Ba3ZnS4 [R-3c]
functional: AM05
theoretical direct gap E_g,dir: 2.200 eV